Calculated properties

KCo(HCO2)3 (C2/c); r2SCAN+U (remark: without LO-TO splitting); top zone-centre optical mode 2961 1/cm
Rb2(OH)Br (P21/m); r2SCAN+rVV10 (remark: without LO-TO splitting); top zone-centre optical mode 3751 1/cm